Task: estimate the r²SCAN result for Co4NiGa5 in No. 123.
Answer: computed bandgap energy 0.00 eV

Q: What does HSE give for C16H12N2NiO5 in P-1?
A: The computed bandgap energy is 3.56 eV.

Q: What does HSE give for Ni(O2)2(SO4)2 in No. 2?
A: The computed bandgap energy is 0.81 eV.

Task: estimate the HSE result for Ba2LuTcO6 in Fm-3m.
Answer: computed bandgap energy 0.75 eV

Task: estimate the HSE result for Y4SiTeSe2 in No. 10.
Answer: computed bandgap energy 0.00 eV

Q: What does HSE give for Rb2LaNpTe4 in No. 10?
A: The computed bandgap energy is 1.97 eV.

Task: estimate the r²SCAN result for FeRuRhSn in No. 216.
Answer: computed bandgap energy 0.00 eV

Q: What does r²SCAN give for Eu2PtH4 in I4/mmm?
A: The computed bandgap energy is 0.00 eV.